- alpha-Al2O3, substitutional Sb impurity at the Al site, charge -1, spin 1/2, about C3 symmetry, nucleus: Al with 6 O at 1.88 to 2.00 Å, 3.17 Å from the atom with the most spin: PBEsol on HSE06 geometries aluminum-27 nuclear quadrupole coupling eQV_zz/h 2.33 MHz, atomic spin population (Voronoi partitioning) 0.028 electrons